| compound | system | method | remark | result |
|---|---|---|---|---|
| clean Cu(111) | ordered monolayer of the carboxylic acid C11H5F17O2 (R-COOH → RCOO* + ½ H2, R = 1H,1H,2H,2H-perfluorodecyl), 3.04 molecules per nm², 1 per cell | rev-vdW-DF2 | - | number of gauche defects in the chains 0 per cell; mean number of surface anchoring bonds 2 per molecule; bond length ⟨r(O_mol–Cu_surf)⟩ 2.00 angstrom |
| clean monoclinic HfO₂(001) | ordered monolayer of the thiol C11H24OS (R-SH → RS* + H*, R = 11-hydroxyundecyl, H* on a surface anion), 2.53 molecules per nm², 2 per cell | rev-vdW-DF2 | includes a rearrangement of the surface | number of gauche defects in the chains 0 per cell; mean number of surface anchoring bonds 1.5 per molecule; bond length ⟨r(S_mol–Hf_surf)⟩ 2.68 angstrom |
| clean W(110) | ordered monolayer of the phosphonic acid C18H39O3P (R-PO(OH)2 → RPO3* + H2, R = octadecyl), 3.54 molecules per nm², 1 per cell | rev-vdW-DF2 | - | number of gauche defects in the chains 0 per cell; mean number of surface anchoring bonds 3 per molecule; bond length ⟨r(O_mol–W_surf)⟩ 2.07 angstrom |
| bare α-Al₂O₃(0001) slab | ordered monolayer of the phosphonic acid C18H39O3P (R-PO(OH)2 → RPO3H* + H*, R = octadecyl, H* on a surface anion), 3.41 molecules per nm², 2 per cell | rev-vdW-DF2 | protons moved, so the layer isn't quite the equation's product; includes a rearrangement of the surface | number of gauche defects in the chains 0 per cell; mean number of surface anchoring bonds 2 per molecule; bond length ⟨r(O_mol–Al_surf)⟩ 1.80 angstrom |
| clean Mo(110) | ordered monolayer of the phosphonic acid C8H19O3P (R-PO(OH)2 → RPO3H* + ½ H2, R = octyl), 3.58 molecules per nm², 1 per cell | rev-vdW-DF2 | - | number of gauche defects in the chains 0 per cell; mean number of surface anchoring bonds 3 per molecule; bond length ⟨r(O_mol–Mo_surf)⟩ 2.24 angstrom |